compound  symmetry  system  theory  work function [eV]  measured
(0 0 1)-oriented A15 Mo surface  -  5.6 Å slab  LDA  4.39  Mo (bcc, Im-3m): work function 4.53 eV (single crystal, (001) face)
(11-20)-oriented Ti4AuGaC2 surface  P-6m2  7.6 Å slab  r2SCAN  3.42  -